At the r2SCAN+rVV10 level, a freestanding Hf0.5Zr0.5O2 membrane with (-111) faces and 5 cation layers, derived from the monoclinic P21/c polymorph (hafnium planes alternating with zirconium planes, each surface having 1 oxygen atom(s) per 44 Å² cell replaced with 2 chlorine atoms apiece) (remark: not checked against measurements) shows an average bond length of 2-fold coordinated Cl at the surface with the lower vacuum level of 2.66 Å, an average net charge from Bader partitioning for chlorine bonded to 2 cations at the surface with the lower vacuum energy level of -0.68 e, an average bond length of 3-fold coordinated O at the surface with the lower vacuum level of 2.11 Å, an average net charge from Bader partitioning for oxygen bonded to 3 cations at the surface with the lower vacuum energy level of -1.31 e, an average bond length of 4-fold coordinated O at the surface with the lower vacuum level of 2.18 Å and an average net charge from Bader partitioning for oxygen bonded to 4 cations at the surface with the lower vacuum energy level of -1.34 e.